Calculated properties

| Crystal | Symmetry | Case | Functional | Result |
|---|---|---|---|---|
| Ge<sub>2</sub>SiC | #25 | at 2.5 GPa | DFT-PBEsol | cell parameter a 3.514 Å; unit-cell edge length b 3.568 Å; length of lattice vector c 15.50 Å; ρ 4.751 g/cm³; mean distance to the closest neighbouring atom 2.140 Å; shortest Si–neighbor distance in the first coordination shell 2.288 Å |
| HfVO<sub>4</sub> | #119 | -3% biaxial strain in the (001) plane | DFT-PBE | magnetic moment 0.17 Bohr magnetons per atom |